Calculated properties

clean InN(11$\bar{2}$0) surface, reaction Si (adatom) + In (top layer) → Si (top layer) + In (adatom) (an adatom's exchange into the top layer), lateral cell area of 1.40 nm²
functional: r2SCAN+rVV10
net charge of the reacting In atom from Bader analysis of the transition state: 0.70 e
net charge of the reacting Si atom from Bader analysis of the transition state: 2.14 e

Ge-H bond cleavage in GeH(SiH$_3$)F-H (SiGe cluster model) by aqueous HF$_2$⁻, microsolvated by 3 extra waters, 1 mol/L etchant, associative route
functional: ωB97M-V/C-PCM//B3LYP-D4
remark: this method missed its lab check; the change with temperature is unreliable; ωB97M-V's barriers for Ge and SiGe are far above those from measured etch rates
log₁₀(k$_{TST}$/s⁻¹) per bond (80 °C, [etchant] = 1 M): -6.2

amorphous phase of InGaZnO$_4$ (3 K/ps quench), O atom (bonded to 2 Ga and 1 Zn; 2.71 Å from the defect) at interstitial H (charge -1; as H on metal; nearest metals Ga at 1.6 Å, In at 2.1 Å, Zn at 2.6 Å, Zn at 3.2 Å and Zn at 3.3 Å)
functional: r²SCAN
remark: such values missed their lab check; a learned potential made the glass; usually not the lowest form at this charge; includes a lasting rearrangement of the glass
oxygen-17 quadrupolar coupling C_Q: 5.13 MHz
EFG asymmetry parameter η: 0.12

the gas-phase dissociative electron attachment e⁻ + NbOCl → NbO⁻ + Cl
functional: r2SCAN-D4//ωB97X-D3(BJ)
remark: not checked against measurements
thermochemical onset at 0 K: 3.65 eV

TiN(111) ending in a complete oxygen layer at the would-be nitrogen sites, with every third O atom bonded to H, WF6 adsorbed, slab cell with a surface area of 0.93 nm²
functional: r2SCAN+rVV10
remark: not checked against measurements; crowded by its periodic images; the adsorbed molecule is an ion
E$_{ads}$ of the molecule (negative = bound): -0.97 eV

gas-phase dissociative ionization e⁻ + BMe2(SMe) → BMe(SMe)⁺ + CH3 + 2 e⁻
functional: CCSD(T)//ωB97X-D3(BJ)
remark: not checked against measurements
thermochemical onset at 0 K: 10.69 eV

amorphous Ta$_2$O$_5$ surface with an OH density of 4.7 nm⁻², reaction [C2H5O]* + Ru(EtCp)2 → EtCp* + [C2H5O]Ru(EtCp) (Ru(EtCp)2 = bis(ethylcyclopentadienyl)ruthenium) at a full inhibitor layer of ethanol (bound by EtOH + OH* → C2H5O* + H2O; 4.7 per nm²), slab cell with a surface area of 1.27 nm²
functional: rev-vdW-DF2//r2SCAN+rVV10
remark: not checked against measurements; from a constrained structure, not a true saddle; one patch of a glass that a learned potential made; the products lie above the transition state; the slab has a lower form
E$_{TS}$ − E(separated reactants): 2.36 eV

layer of carbon (7.1 atoms/nm²) sandwiched between two (110) surfaces of C11b-type WSi$_2$, stacking from bottom to top, close-packed rows parallel
functional: r²SCAN
remark: this method missed its lab check; an idealized interface; the parted faces rebuild; a lower structure may exist
work of separation at the weakest cut: 3.38 J/m²